1. monoclinic AlInScN3 (C2/c), neutral point defect V_N (site 1 of 2), 36-atom supercell, elemental reference states: r2SCAN+D3(BJ) energy of formation 3.68 eV
2. rhombohedral Bi2Sn4P (R-3m), neutral point defect V_Sn (3-fold site), 28-atom supercell, elemental reference states: PET-MAD-S 1.6 (machine-learned potential) energy of formation 0.22 eV